r²SCAN run on MnV2O4 [I41/amd], (001) surface (remark: may be polar) finished: surface energy = 1.4 J/m²
r2SCAN+rVV10 run on A15 Ti3Pt, (221) slab finished: surface energy = 2.5 J/m²
r²SCAN run on tetragonal B16As8P7N [I-4], (213) slab (remark: may be polar) finished: surface energy = 1.8 J/m²
r²SCAN run on Be8Sn8SbAs12P3 [C2], (110) surface (remark: may be polar) finished: surface energy = 0.9 J/m²
r²SCAN run on Mg8Cd15ZnS24 [P1], (11-1) surface finished: surface energy = 0.5 J/m²
r²SCAN run on C15 CaAl2 [Fd-3m], (211) surface finished: surface energy = 1.0 J/m²
r²SCAN run on Lu7Y8RuO16(O2)8 [Cm], (010) surface finished: surface energy = 1.4 J/m²
GGA-PBEsol run on ScZr3N [Pm-3m], (310) surface finished: surface energy = 2.0 J/m²